Compound, Symmetry, System, Functional, Remark, Result
Ga5AlP5Sb, Pmm2, "neutral Ga-on-P antisite (site 2 of 5), 24-atom cell, from the pure elements", DFT (PBEsol), -, defect formation energy 2.32 eV
TaWMo2P4, P3m1, "(11-20) surface, 4.8 Å film", optB88-vdW, doubtful: it includes the strain energy of another functional's geometry, surface energy σ 2.31 J/m²
3C-aluminum nitride, -, "cobalt dopant on an aluminum site (Co(Al)), 12.5% Co", DFT (r2SCAN), -, cell spin magnetic moment 4 μB; largest atomic spin magnetic moment 2.719 μB
Y2Zn5Si, #11, "neutral oxygen in an interstitial position (O(i)), 32-atom cell", hybrid DFT (HSE06), -, DOS within ~0.4 eV of E_F 0.275 states/eV per atom
tantalum digermanide, #153, "neutral tantalum vacancy defect (Vac(Ta)), 27-atom cell", AM05, -, DOS within ~0.4 eV of E_F 0.337 states/eV per atom
La3Pt2NiIn3, #189, -, DFT (PBEsol), -, average volume per atom 22.6 Å³ per atom
SnGe9Si2, #8, "gallium dopant on a germanium site (Ga(Ge)) (site 4 of 9), 1 in 27", hybrid DFT (HSE06), doubtful: it includes the strain energy of another functional's geometry, substitution energy 0.39 eV
TiMoSe3Te, #156, "neutral tellurium-on-selenium antisite defect (Te(Se)) (site 3 of 3), 24-atom cell", r2SCAN+D3(BJ), -, mean radial shift ⟨Δr⟩ of the defect's first neighbours (negative if inward) 0.070 Å; largest displacement of a host atom 0.079 Å
Ge4P5N3, #146, -, TASK, -, DOS within ~0.4 eV of E_F 0.126 states/eV per atom
Ca3V2O7, #139, -, hybrid DFT (HSE06), -, DOS within ~0.4 eV of E_F 0.225 states/eV per atom
TaWSe2Te2, #156, "arsenic dopant on a selenium site (As(Se)) (site 2 of 4), 1 in 12", hybrid DFT (HSE06), doubtful: it includes the strain energy of another functional's geometry, substitution energy 1.71 eV
Pd6AuSn12, #148, -, DFT (PBEsol), doubtful, DOS within ~0.4 eV of E_F 0.476 states/eV per atom
CaIn2Ga2, I4/mmm, "neutral In-on-Ga antisite, 25-atom cell", DFT (r2SCAN), -, DOS within ~0.4 eV of E_F 0.259 states/eV per atom
TiW3(0 1 0), #71, 8.9 Å film, DFT (LDA), -, DOS within ~0.2 eV of E_F 0.993 states/eV per atom
Mg6Sn5Bi, #12, "antimony dopant on a tin site (Sb(Sn)) (site 3 of 3), 1 in 10", HSE12, -, DOS within ~0.4 eV of E_F 0.366 states/eV per atom
Ru4Ni(0 0 1), #71, 19.6 Å film, vdW-DF-cx, doubtful: it includes the strain energy of another functional's geometry, surface energy σ 3.34 J/m²